We ran DFT-PBEsol on TaCrGe (P-62m, No. 189) and found that its bulk modulus is 227 GPa. When the BeAl2SiAs4 (102) surface (I-4, No. 82) is calculated with DFT-r2SCAN, the surface energy is 0.92 J/m2. We ran Boltzmann equation in r2SCAN, with Si's mass set to 72.6 on Ge2SiO6 (P42/mnm, No. 136) (temperature: 300, grain: 20, mass of: Si, mass: 72.6) and found that its share of the lattice thermal conductivity that is tunnelling between modes at 300 K by the Boltzmann equation in r2SCAN, with one element's mass changed is 2.28 %, its share of the heat-carrying phonons' scattering that is by four-phonon collisions at 300 K by the Boltzmann equation in r2SCAN, with one element's mass changed is 2.2 %, its free path beyond which half of the heat is carried at 300 K by the Boltzmann equation in r2SCAN, with one element's mass changed is 83.6 nm, its lattice thermal conductivity along a at 300 K by the Boltzmann equation in r2SCAN, with one element's mass changed is 37.20 W/(m K), its lattice thermal conductivity along b at 300 K by the Boltzmann equation in r2SCAN, with one element's mass changed is 37.20 W/(m K) and its lattice thermal conductivity along c at 300 K by the Boltzmann equation in r2SCAN, with one element's mass changed is 54.35 W/(m K). We ran DFT-r2SCAN on Ba3Ta4O12 (Im-3m, No. 229) and found that its bulk modulus is 204 GPa. When the Mo5Ru (10-12) surface (P-3m1, No. 164) is calculated with r2SCAN+rVV10, the surface energy is 3.11 J/m2. We ran AMSET without the carriers' screening of phonons (r2SCAN's bands fitted to HSE06's, with spin-orbit coupling) on CdBr (P63/mmc, No. 194) (temperature: 600, bands: hse06, carriers: holes, doping: 19) and found that its mobility of holes at 600 K by AMSET is 2 cm²/(V s), its mobility of holes at 600 K by AMSET along the second-best axis is 2 cm²/(V s), its share of polar phonons in the pure crystal's scattering of holes at 600 K is 96 %, its rate at which polar phonons scatter holes in the pure crystal at 600 K is 522.0 per ps, its mobility with 10¹⁹ holes per cm³ at 600 K by AMSET is 2 cm²/(V s) and its conductivity with 10¹⁹ holes per cm³ at 600 K by AMSET is 3 S/cm. We ran DFT-r2SCAN on the WAlC2 (10-12) surface (P63/mmc, No. 194) and found that its work function is 4.43 eV. We ran DFT-r2SCAN on ZrSiSe (P4/nmm, No. 129) (spin-orbit: if heavy) and found that its resistivity at 300 K of a square wire 8 nm wide in r2SCAN, with any correction for spin-orbit coupling is 88.6 μΩ cm. We ran r2SCANh on KHI2 (Pnnm, No. 58) and found that its energy of formation is -0.85 eV/atom. When layered monoclinic GeS2 is calculated with Boltzmann equation in r2SCAN+rVV10, the share of the lattice thermal conductivity that is tunnelling between modes at 300 K by the Boltzmann equation in r2SCAN is 15.00 %, the ratio of the best direction's lattice thermal conductivity to the worst's at 300 K by the Boltzmann equation in r2SCAN is 3.37, the lattice thermal conductivity in its worst direction at 300 K by the Boltzmann equation in r2SCAN is 0.47 W/(m K), the mean width of the phonons, as a share of their frequency, at 300 K by the Boltzmann equation in r2SCAN is 1.40 % and the mean lattice thermal conductivity in r2SCAN with dispersion forces at 300 K is 1.2 W/(m K). We ran r2SCAN+D4 on Ti2Al2C (P-3m1, No. 164) and found that its net moment is 0.00 μB/atom. When Ag3TaSe4 (P-43m) is calculated with r2SCAN+rVV10, the net moment is 0.00 μB/atom.